Calculations on NiCo2Al12 (C2/m) with r²SCAN-L (remark: doubtful: it includes the strain energy of another functional's geometry) yield an energy of mixing from Al4Co and Al4Ni in the Cmmm structure of 26.66 meV/atom.